Simulation summary

At the PET-OMat-S (machine-learned potential) level, Al5Sb4Bi in R3m, rhombohedral (remark: without LO-TO splitting) shows a highest Γ-point phonon frequency of 315 1/cm.